First-principles data

r2SCAN predicts that BaCu3Zn2 in #191 has an imaginary part of the interband dielectric function at 3 eV of 9.0 and an imaginary part of the interband dielectric function at 5 eV of 4.0.
r2SCAN predicts that Ti4Ni3Pt2 in C2/m has a computed energy band gap of 0.00 eV.